DFT results

Q: What does PBE+D3(BJ) give for TaWS3Se (P3m1, #156) (biaxial ε_∥ = +0.5%, (0001) plane)?
A: The unit cell dimension a is 3.276 angstrom, the lattice parameter c is 12.16 angstrom, the theoretical density is 7.932 g/cm3, the mean NN distance is 2.461 angstrom, the shortest bond length from Se to its first coordination sphere is 2.544 angstrom and the d_max from Se to its first coordination shell is 2.544 angstrom.